Formula & Symmetry & Case & Theory & Surface energy [J/m2] \\
\hline
rock-salt YN & Fm$\bar{3}$m, No. 225 & (001) surface, t$_{film}$ = 9.7 Å & DFT (PBEsol) & 1.12 \\